PBEsol run on AgCd2AlSe4 (I-42m) finished: c13 = 49.86 GPa, c33 = 67.11 GPa, c44 = 23.16 GPa, Poisson's ratio νH in the Hill approximation = 0.366, longitudinal wave speed cL in a polycrystal = 3.833 km s⁻¹, transverse acoustic velocity vT in polycrystalline form = 1.764 km s⁻¹
BEEF-vdW run on NaHTe (P4/nmm) (remark: doubtful: it relaxed to a cell whose proportions differ from the given one's by over 8%) finished: c13 = 1.92 GPa, c33 = 4.74 GPa, c44 = 1.26 GPa, median optical transition energy = 5.833 eV, Poisson's ratio νH in the Hill approximation = 0.259
rVV10 run on ZrTeFI (R3m) finished: c13 = 13.71 GPa, c33 = 40.45 GPa, c44 = 8.88 GPa, Poisson's ratio νH in the Hill approximation = 0.311
PBEsol run on ytterbium tantalate (I4_1/amd) finished: c13 = 91.55 GPa, c33 = 275.8 GPa, c44 = 16.15 GPa, Poisson's ratio νH in the Hill approximation = 0.387
PBEsol run on Hf2CrZn (P4/mmm), on the lattice of Ti2CrZn finished: c13 = 206.7 GPa, c33 = 283.2 GPa, c44 = 74.42 GPa, Poisson's ratio νH in the Hill approximation = 0.367, longitudinal wave speed cL in a polycrystal = 4.989 km s⁻¹, transverse acoustic velocity vT in polycrystalline form = 2.289 km s⁻¹
PBEsol run on Zn2CoFeMn8 (I4/mmm) (remark: not the ground state; doubtful) finished: c13 = 128.9 GPa, c33 = 264.0 GPa, c44 = 161.0 GPa, maximum local spin moment = 1.759 Bohr magnetons, Poisson's ratio νH in the Hill approximation = 0.234, longitudinal wave speed cL in a polycrystal = 6.115 km s⁻¹
PBEsol run on Co4W4Ta (I4/mmm), on the lattice of TaW4Mo4 finished: c13 = 89.94 GPa, c33 = 211.5 GPa, c44 = 62.53 GPa, maximum local spin moment = 1.410 Bohr magnetons, Poisson's ratio νH in the Hill approximation = 0.320, longitudinal wave speed cL in a polycrystal = 3.714 km s⁻¹
WC run on LaSeH (P-6m2) finished: c13 = 38.36 GPa, c33 = 155.1 GPa, c44 = 50.74 GPa, median optical transition energy = 4.960 eV, Poisson's ratio νH in the Hill approximation = 0.231, longitudinal wave speed cL in a polycrystal = 4.858 km s⁻¹
PBEsol+D3(BJ) run on SrIn2O4 (I4/mmm) finished: c13 = 84.91 GPa, c33 = 305.9 GPa, c44 = 32.50 GPa, Poisson's ratio νH in the Hill approximation = 0.318, longitudinal wave speed cL in a polycrystal = 5.549 km s⁻¹, transverse acoustic velocity vT in polycrystalline form = 2.864 km s⁻¹
PBEsol run on MgLi2SiS4 (I-42m) finished: c13 = 35.14 GPa, c33 = 53.65 GPa, c44 = 22.21 GPa, Poisson's ratio νH in the Hill approximation = 0.322, longitudinal wave speed cL in a polycrystal = 5.875 km s⁻¹, transverse acoustic velocity vT in polycrystalline form = 3.011 km s⁻¹
WC run on ZnPtY2 (P4/mmm) finished: c13 = 67.63 GPa, c33 = 127.6 GPa, c44 = 43.60 GPa, Poisson's ratio νH in the Hill approximation = 0.310, longitudinal wave speed cL in a polycrystal = 4.104 km s⁻¹, transverse acoustic velocity vT in polycrystalline form = 2.155 km s⁻¹
PBEsol run on IrNi4Ag (P3m1) finished: c13 = 134.8 GPa, c33 = 333.2 GPa, c44 = 51.49 GPa, maximum local spin moment = 0.714 Bohr magnetons, Poisson's ratio νH in the Hill approximation = 0.345, longitudinal wave speed cL in a polycrystal = 5.135 km s⁻¹
HSE06 run on ZnCdSr2O2Se2 (P3m1) finished: c13 = 37.50 GPa, c33 = 81.17 GPa, c44 = 26.87 GPa, Poisson's ratio νH in the Hill approximation = 0.296, longitudinal wave speed cL in a polycrystal = 4.276 km s⁻¹, transverse acoustic velocity vT in polycrystalline form = 2.302 km s⁻¹
PBEsol run on RbRhS2 (R3m) finished: c13 = 40.82 GPa, c33 = 103.1 GPa, c44 = 31.73 GPa, Poisson's ratio νH in the Hill approximation = 0.280, longitudinal wave speed cL in a polycrystal = 4.857 km s⁻¹, transverse acoustic velocity vT in polycrystalline form = 2.685 km s⁻¹
r2SCAN run on Mo2Ag2NiAl3 (P4mm) finished: c13 = 100.6 GPa, c33 = 217.5 GPa, c44 = 68.84 GPa, maximum local spin moment = 0.973 Bohr magnetons, Poisson's ratio νH in the Hill approximation = 0.311, longitudinal wave speed cL in a polycrystal = 5.639 km s⁻¹
PBEsol run on LuBaTe2Br (P4/mmm) finished: c13 = 13.13 GPa, c33 = 98.51 GPa, c44 = 12.02 GPa, Poisson's ratio νH in the Hill approximation = 0.285, longitudinal wave speed cL in a polycrystal = 3.358 km s⁻¹, transverse acoustic velocity vT in polycrystalline form = 1.842 km s⁻¹
HSE06 run on GaAl3P3As (R3m), on the lattice of GaAl3P3Sb finished: c13 = 25.43 GPa, c33 = 145.8 GPa, c44 = 43.76 GPa, Poisson's ratio νH in the Hill approximation = 0.201, longitudinal wave speed cL in a polycrystal = 6.649 km s⁻¹, transverse acoustic velocity vT in polycrystalline form = 4.066 km s⁻¹
PBEsol run on WRhNi2 (P4/mmm) finished: c13 = 234.4 GPa, c33 = 343.8 GPa, c44 = 147.1 GPa, Poisson's ratio νH in the Hill approximation = 0.354, longitudinal wave speed cL in a polycrystal = 5.471 km s⁻¹, transverse acoustic velocity vT in polycrystalline form = 2.600 km s⁻¹
PBEsol run on 9R-zinc sulfide finished: c13 = 46.40 GPa, c33 = 148.0 GPa, c44 = 29.08 GPa, Poisson's ratio νH in the Hill approximation = 0.310, longitudinal wave speed cL in a polycrystal = 5.438 km s⁻¹, transverse acoustic velocity vT in polycrystalline form = 2.855 km s⁻¹; vs measured: ZnS (phase not stated): Poisson's ratio 0.29 (CVD); ZnS (sphalerite, F-43m): longitudinal speed of sound 5.31 km/s, transverse speed of sound 2.56 km/s (mean value for mineral)
r2SCAN run on Cu2AlBSe4 (I-4) finished: c13 = 67.17 GPa, c33 = 120.5 GPa, c44 = 51.97 GPa, Poisson's ratio νH in the Hill approximation = 0.294, longitudinal wave speed cL in a polycrystal = 5.118 km s⁻¹, transverse acoustic velocity vT in polycrystalline form = 2.762 km s⁻¹
HSEsol run on AgPdV2 (P4/mmm) finished: c13 = 132.6 GPa, c33 = 322.8 GPa, c44 = 117.5 GPa, Poisson's ratio νH in the Hill approximation = 0.313
PBEsol run on Sn3BaO4 (P-62c) finished: c13 = 21.19 GPa, c33 = 128.8 GPa, c44 = 32.36 GPa, Poisson's ratio νH in the Hill approximation = 0.276, longitudinal wave speed cL in a polycrystal = 3.409 km s⁻¹, transverse acoustic velocity vT in polycrystalline form = 1.895 km s⁻¹
HSE06 run on AlB2-type NbB2 (P6/mmm) finished: c13 = 206.4 GPa, c33 = 465.8 GPa, c44 = 235.2 GPa, Poisson's ratio νH in the Hill approximation = 0.214, longitudinal wave speed cL in a polycrystal = 9.297 km s⁻¹, transverse acoustic velocity vT in polycrystalline form = 5.606 km s⁻¹
r2SCAN run on CuNi5 (P-6m2) finished: c13 = 111.1 GPa, c33 = 357.4 GPa, c44 = 60.37 GPa, maximum local spin moment = 0.770 Bohr magnetons, Poisson's ratio νH in the Hill approximation = 0.312, longitudinal wave speed cL in a polycrystal = 5.743 km s⁻¹